Simulation summary

1. VPd2Au2 (space group I4/mmm, no. 139), (110) surface, 5.9 Å thick film: optB88-vdW (remark: doubtful: it includes the strain energy of another functional's geometry) E_surf 1.64 J/m²